Formula; Symmetry; System; Functional; Result
CoNiSi4; -; (11-20)-oriented slab, about 9 Å thick ({110} on the underlying cubic axes), with Ir for the outermost Co; DFT (PBEsol); "mean distance to the nearest neighbour 2.304 Å; height between the outermost atoms 7.732 Å; distance from a replaced site to the nearest atom of the rest of the film 2.367 Å"
Sn4P3; R-3m; (10-11) surface, 10.4 Å film; PBE+D3; theoretical band gap 0.00 eV